DFT results

| Formula | Space group | Case | Functional | Remark | Result | measured |
|---|---|---|---|---|---|---|
| C3H9ClSn | P2_1/m, monoclinic | - | r2SCAN+D3(BJ) | - | atomic volume 11.6 Å³ per atom | - |
| Mn2PbSTe2 | Imm2, orthorhombic | - | hybrid DFT (HSE06) | not the ground state | magnetization M 1.67 μB per atom | - |
| W3C2 | Cmcm, orthorhombic | - | SevenNet-0 (machine-learned potential) | without LO-TO splitting | ω_max(Γ) 587 1/cm | - |
| CN | P6_3mc, hexagonal | - | DFT (r2SCAN) | - | D_calc 3.337 g/cm3; nearest-neighbor distance averaged over all atoms 1.320 Å; lattice parameter along the a axis 2.657 Å; cell parameter along the c axis 4.236 Å; shortest distance between carbon and a neighbouring atom 1.320 Å | - |
| CdS | P3m1, trigonal | - | HISS+SOC | - | theoretical bandgap 2.59 eV | CdS (wurtzite, P63mc): band gap 2.45 eV |
| Mn2CuSnS4 | I-42m | - | MACE-MPA-0 (machine-learned potential) | - | atomic volume 22.2 Å³ per atom | - |
| Cu4PtNb | F-43m, cubic | +3.6% equibiaxial strain in (001) | hybrid DFT (HSE06) | - | theoretical bandgap 0.00 eV | - |
| C6H12AgN2O8 | P-1 | at 8 GPa | DFT (LDA) | doubtful: the average over energy may be far from the value at the Fermi level itself, and can even change the other way | electronic density of states near the Fermi level (within about 0.4 eV) 0.098 states/eV per atom | - |